Calculated properties

formula, case, functional, remark, result
process Si(OCH3)(OSiH3)3 + HF → SiF(OCH3)(OSiH3)2 + SiH3(OH) in the aqueous phase, "pure water as a continuum only, non-dissociated solutes at 1 mol/L", r²SCAN-D4/SMD//B3LYP-D4, checked against only a few measurements; the continuum hydrates HF too weakly, reaction free energy at 25 °C -30.8 kJ mol⁻¹
aqueous reaction HF + [Si(OH)(BH3)(SiH3)2]⁻ → [SiF(OH)(BH3)(SiH3)]⁻ + SiH4, "pure water as a continuum only, non-dissociated solutes at 1 mol/L", DLPNO-CCSD(T)/CBS//B3LYP-D4 plus ωB97M-V/SMD solvation, "ωB97M-V favors borates' fluorination far too much, to judge by measurements; the continuum hydrates HF too weakly; continuum solvation is poor at so high a charge", reaction free energy at 25 °C -140.8 kJ mol⁻¹
aqueous reaction H2O + H12N4O2Si4 (SMILES O[Si]1(O)N[SiH2]N[SiH2]N[SiH2]N1) → Si(OH)3(NHSiH2NHSiH2NHSiH2NH2), "pure water as a continuum only, non-dissociated solutes at 1 mol/L", ωB97M-V/SMD//B3LYP-D4, checked against only a few measurements, reaction free energy at 25 °C -14.1 kJ mol⁻¹; electronic energy change of the reaction -52.4 kJ mol⁻¹
aqueous reaction H10N6Si4 (SMILES N1[SiH]2N[SiH]3N[SiH]1N[SiH](N2)N3) + H2O → H12N6OSi4 (SMILES N[SiH]1N[SiH]2N[SiH](O)N[SiH](N1)N2), "pure water as a continuum only, non-dissociated solutes at 1 mol/L", LC-ωPBE-D3(BJ)/SMD//B3LYP-D4, checked against only a few measurements, reaction free energy at 25 °C -84.5 kJ mol⁻¹
"HF + Y(OH)2(OYCl2(H2O))(H2O) = YFCl2(H2O) + Y(OH)3(H2O) (aqueous, left to right)", "pure water as a continuum only, non-dissociated solutes at 1 mol/L", ωB97M-V/SMD//B3LYP-D4, checked against only a few measurements; the continuum hydrates HF too weakly, reaction free energy at 25 °C -24.8 kJ mol⁻¹; electronic energy change of the reaction -4.2 kJ mol⁻¹
reaction of Si(OH)3(OIn(OH)2(H2O)) with H2O in water to yield Si(OH)4 and In(OH)3(H2O), "pure water as a continuum only, non-dissociated solutes at 1 mol/L", PBE0-D3(BJ)/SMD//B3LYP-D4, checked against only a few measurements, reaction free energy at 25 °C 12.9 kJ mol⁻¹
process HF + SiH(OH)2(GeH3) → SiF(OH)2(GeH3) + H2 in the aqueous phase, "pure water as a continuum only, non-dissociated solutes at 1 mol/L", ωB97M-V/SMD//B3LYP-D4, checked against only a few measurements; the continuum hydrates HF too weakly, reaction free energy at 25 °C -126.3 kJ mol⁻¹; electronic energy change of the reaction -122.1 kJ mol⁻¹
the aqueous reaction SiF3(OSiF3) + H2O → SiF3(OH) + SiF3(OH), "undissociated molecules at 1 mol/L in pure water, no explicit solvent", r²SCAN-D4/SMD//B3LYP-D4, checked against only a few measurements, reaction free energy at 25 °C -14.8 kJ mol⁻¹
the aqueous reaction HF + Ge(OH)3(NHGeH3) → GeH3(NH2) + GeF(OH)3, "undissociated molecules at 1 mol/L in pure water, no explicit solvent", DLPNO-CCSD(T)/CBS//B3LYP-D4 plus ωB97M-V/SMD solvation, checked against only a few measurements; the continuum hydrates HF too weakly, reaction free energy at 25 °C -31.4 kJ mol⁻¹
the aqueous reaction HF + GeF3(GeH3) → GeF4 + GeH4, "undissociated molecules at 1 mol/L in pure water, no explicit solvent", PBE0-D3(BJ)/SMD//B3LYP-D4, checked against only a few measurements; the continuum hydrates HF too weakly, reaction free energy at 25 °C 41.8 kJ mol⁻¹
process H2O2 + GeH2(SiH3)2 → H2O + GeH(OH)(SiH3)2 in the aqueous phase, "pure water as a continuum only, non-dissociated solutes at 1 mol/L", r²SCAN-D4/SMD//B3LYP-D4, checked against only a few measurements, reaction free energy at 25 °C -342.6 kJ mol⁻¹
the aqueous reaction Si(OH)(CH3)2(OSi(OH)3) + H2O → Si(OH)2(CH3)2 + Si(OH)4, "undissociated molecules at 1 mol/L in pure water, no explicit solvent", LC-ωPBE-D3(BJ)/SMD//B3LYP-D4, checked against only a few measurements, reaction free energy at 25 °C 6.0 kJ mol⁻¹